[MACE-MPA-0+D3(BJ) (machine-learned potential)] LiLaO2 (R-3m) (remark: doubtful: the cell is unstable against strain in DFT): Hill shear modulus = 23.81 GPa, Young's modulus (Voigt–Reuss–Hill average) = 64.30 GPa, elastic tensor component C11 = 175.1 GPa, elastic tensor component C12 = 77.36 GPa, elastic tensor component C13 = 36.09 GPa, elastic tensor component C33 = 74.15 GPa
[DFT (PBEsol)] tetragonal Al4FeY2Ge2 (I4/mmm): volume = 18.1 A^3/atom
[HSE06 hybrid DFT] TiRh3 (Pm-3m) (remark: doubtful: the k-mesh, or the interpolation on it, may be too coarse): density of states N(E) averaged over approximately EF ± 0.2 eV = 0.556 states/eV per atom
[TPSS] Hf2Ni6B (Fm-3m) (remark: doubtful: it includes the strain energy of another functional's geometry): formation energy per atom = -0.44 eV atom⁻¹